Calculated properties

We ran rVV10 on a neutral Ta-on-Mo antisite in VMo2TaS8 (#44) (supercell of 24 atoms) (remark: doubtful: the cell isn't fully relaxed) and found that its near-Fermi-level density of states (DOS, window half-width ≈ 0.4 eV) is 0.390 states/eV per atom, its spin polarization near the Fermi level is -12.92 %, its total spin moment per cell is 3.373 Bohr magnetons and its largest local spin magnetic moment μ_spin is 1.027 Bohr magnetons.